Crystal; Space group; System; Functional; Remark; Result
GaAlSb₂; No. 115; O in an interstitial position (Oᵢ), an ordered alloy, in the growth that favours it most, with chemical potentials relative to the elements of -5.29 eV for O; r2SCAN+rVV10 with HSE06 band edges; "a lower state may be missing; the defect may not keep this charge in a larger cell; not checked against measurements"; defect formation energy ΔH_D,q (q = +1, E_F = E_V) 3.45 eV
MgZnSe₂; No. 115; In-on-Zn substitution (In_Zn), an ordered alloy, in the growth that favours it most, with chemical potentials relative to the elements of 0 eV for In and -0.35 eV for Zn; r2SCAN+rVV10 with HSE06 band edges; not checked against measurements; "defect formation energy ΔH_D,q (q = +1, E_F = E_V) -1.57 eV; defect formation energy ΔH_D,q (q = -1, E_F = E_V) 4.10 eV; ΔH_f (E_F = E_VBM + E_g/2) -0.09 eV"